First-principles data

According to DFT (r2SCAN), CsLiF2 (space group C2/c) has a mean Bader basin volume (Cs) of 33.4 Å³, a mean Bader basin volume (Li) of 2.9 Å³ and a mean Bader basin volume (F) of 17.2 Å³.
According to DFT (r2SCAN), NbV2Si (space group Cmcm) has a mean Bader basin volume (Nb) of 16.5 Å³, a mean Bader basin volume (V) of 12.3 Å³ and a mean Bader basin volume (Si) of 17.4 Å³.
According to r2SCAN+rVV10, Tl3ZrBr7 (space group Cm) has a mean Bader basin volume (Tl) of 32.6 Å³, a mean Bader basin volume (Zr) of 12.8 Å³ and a mean Bader basin volume (Br) of 37.8 Å³.
At the DFT (r2SCAN) level, PuPd (space group Pnma) shows a mean Bader basin volume (Pu) of 22.8 Å³ and a mean Bader basin volume (Pd) of 23.9 Å³.
At the DFT (r2SCAN) level, Li2Tl (space group Cmcm) shows a mean Bader basin volume (Li) of 4.1 Å³ and a mean Bader basin volume (Tl) of 48.6 Å³.
At the DFT (r2SCAN) level, LaRhPdIn (space group P-6m2) shows a mean Bader basin volume (La) of 21.6 Å³, a mean Bader basin volume (Rh) of 22.2 Å³, a mean Bader basin volume (Pd) of 21.7 Å³ and a mean Bader basin volume (In) of 20.7 Å³.
According to r2SCAN+rVV10, NaSrP (space group P-62m) has a mean Bader basin volume (Na) of 9.7 Å³, a mean Bader basin volume (Sr) of 21.4 Å³ and a mean Bader basin volume (P) of 44.0 Å³.
According to r2SCAN+rVV10, Sr2P2S6·10H2O (space group P-1) has a mean Bader basin volume (Sr) of 17.2 Å³, a mean Bader basin volume (H) of 2.1 Å³, a mean Bader basin volume (P) of 10.8 Å³, a mean Bader basin volume (O) of 17.9 Å³ and a mean Bader basin volume (S) of 30.6 Å³.
According to DFT (r2SCAN), Ca2CuSi (space group P21/m) has a mean Bader basin volume (Ca) of 16.1 Å³, a mean Bader basin volume (Cu) of 29.0 Å³ and a mean Bader basin volume (Si) of 35.7 Å³.
At the DFT (r2SCAN) level, Ti3Ir4Al (space group Pmma) shows a mean Bader basin volume (Ti) of 8.7 Å³, a mean Bader basin volume (Ir) of 21.4 Å³ and a mean Bader basin volume (Al) of 5.3 Å³.
At the DFT (r2SCAN) level, Hf3Zn2Al3 (space group Cmcm) shows a mean Bader basin volume (Hf) of 16.7 Å³, a mean Bader basin volume (Zn) of 22.1 Å³ and a mean Bader basin volume (Al) of 15.2 Å³.
According to r2SCAN+rVV10, K3MgBr6 (space group Cmc21) has a mean Bader basin volume (K) of 22.2 Å³, a mean Bader basin volume (Mg) of 6.2 Å³ and a mean Bader basin volume (Br) of 43.6 Å³.
According to DFT (r2SCAN), La2Ir7 (space group P63/mmc) has a mean Bader basin volume (La) of 19.0 Å³ and a mean Bader basin volume (Ir) of 18.1 Å³.
According to r2SCAN+rVV10, TlAuBr6 (space group P-1) has a mean Bader basin volume (Tl) of 21.7 Å³, a mean Bader basin volume (Au) of 23.9 Å³ and a mean Bader basin volume (Br) of 34.8 Å³.
At the DFT (r2SCAN) level, SrCuInS3 (space group P21/m) shows a mean Bader basin volume (Sr) of 18.9 Å³, a mean Bader basin volume (Cu) of 12.3 Å³, a mean Bader basin volume (In) of 15.1 Å³ and a mean Bader basin volume (S) of 28.0 Å³.
At the r2SCAN+rVV10 level, US4Cl (space group P-1) shows a mean Bader basin volume (U) of 17.4 Å³, a mean Bader basin volume (S) of 24.7 Å³ and a mean Bader basin volume (Cl) of 24.5 Å³.
According to r2SCAN+rVV10, Na3IBr6 (space group P21/c) has a mean Bader basin volume (Na) of 10.5 Å³, a mean Bader basin volume (I) of 30.3 Å³ and a mean Bader basin volume (Br) of 40.2 Å³.
At the DFT (r2SCAN) level, Fe2Pt (space group C2/m) shows a mean Bader basin volume (Fe) of 11.0 Å³ and a mean Bader basin volume (Pt) of 17.8 Å³.
At the r2SCAN+rVV10 level, C12H9ClN2O (space group P-1) shows a mean Bader basin volume (C) of 9.9 Å³, a mean Bader basin volume (H) of 5.9 Å³, a mean Bader basin volume (O) of 17.0 Å³, a mean Bader basin volume (N) of 14.0 Å³ and a mean Bader basin volume (Cl) of 31.7 Å³.
At the DFT (r2SCAN) level, BeZnGe2As4 (space group I-4) shows a mean Bader basin volume (Be) of 2.8 Å³, a mean Bader basin volume (Zn) of 15.5 Å³, a mean Bader basin volume (Ge) of 19.0 Å³ and a mean Bader basin volume (As) of 28.2 Å³.
According to DFT (r2SCAN), NaLi2GdBi2 (space group P-3m1) has a mean Bader basin volume (Na) of 9.7 Å³, a mean Bader basin volume (Li) of 4.0 Å³, a mean Bader basin volume (Gd) of 21.1 Å³ and a mean Bader basin volume (Bi) of 54.0 Å³.
According to DFT (r2SCAN), Ni5Ga (space group C2/m) has a mean Bader basin volume (Ni) of 10.9 Å³ and a mean Bader basin volume (Ga) of 10.9 Å³.
According to r2SCAN+U, BaNd2Mn2O7 (space group I4/mmm) has a mean Bader basin volume (Ba) of 20.9 Å³, a mean Bader basin volume (Nd) of 16.5 Å³, a mean Bader basin volume (Mn) of 7.5 Å³ and a mean Bader basin volume (O) of 12.6 Å³.
At the r2SCAN+U level, AcCrO4 (space group I41/amd) shows a mean Bader basin volume (Cr) of 7.9 Å³, a mean Bader basin volume (Ac) of 21.0 Å³ and a mean Bader basin volume (O) of 16.9 Å³.
According to DFT (r2SCAN), La5Ru2Sn (space group I4/mcm) has a mean Bader basin volume (La) of 26.2 Å³, a mean Bader basin volume (Ru) of 28.5 Å³ and a mean Bader basin volume (Sn) of 43.2 Å³.
At the r2SCAN+rVV10 level, C11H11N5O5 (space group P-1) shows a mean Bader basin volume (C) of 8.5 Å³, a mean Bader basin volume (H) of 3.8 Å³, a mean Bader basin volume (O) of 16.4 Å³ and a mean Bader basin volume (N) of 13.8 Å³.
According to DFT (r2SCAN), AgZn4In (space group F-43m) has a mean Bader basin volume (Ag) of 19.4 Å³, a mean Bader basin volume (Zn) of 14.7 Å³ and a mean Bader basin volume (In) of 20.3 Å³.
At the r2SCAN+rVV10 level, Ba2BiS3 (space group Immm) shows a mean Bader basin volume (Ba) of 27.2 Å³, a mean Bader basin volume (Bi) of 29.4 Å³ and a mean Bader basin volume (S) of 32.0 Å³.
At the r2SCAN+U+rVV10 level, FeO3 (space group C2/m) shows a mean Bader basin volume (Fe) of 8.6 Å³ and a mean Bader basin volume (O) of 14.4 Å³.
According to DFT (r2SCAN), CsTlV2O6 (space group C2/c) has a mean Bader basin volume (Cs) of 34.7 Å³, a mean Bader basin volume (Tl) of 28.8 Å³, a mean Bader basin volume (V) of 7.9 Å³ and a mean Bader basin volume (O) of 18.6 Å³.
According to DFT (r2SCAN), Sc12In3Ga (space group P4/mmm) has a mean Bader basin volume (Sc) of 16.8 Å³, a mean Bader basin volume (In) of 40.1 Å³ and a mean Bader basin volume (Ga) of 35.8 Å³.
According to DFT (r2SCAN), Mg9Ge5 (space group R-3) has a mean Bader basin volume (Mg) of 7.2 Å³ and a mean Bader basin volume (Ge) of 43.0 Å³.